First-principles data

Ga vacancy with added 2 H near the interface of amorphous Al₂O₃ on amorphous InGaZnO₄, 2.2 Å into the a-InGaZnO₄ from interface 1
functional: HSE06
remark: one site in one model; includes a wider rearrangement of the stack; the passivant doesn't stay bonded at the defect; an unsure charge correction; not checked against measurements
binding energy (positive if bound) relative to 2 separate atoms of interstitial H 4.7 Å into the amorphous InGaZnO₄, Fermi level at the VBM of amorphous InGaZnO₄: -0.37 eV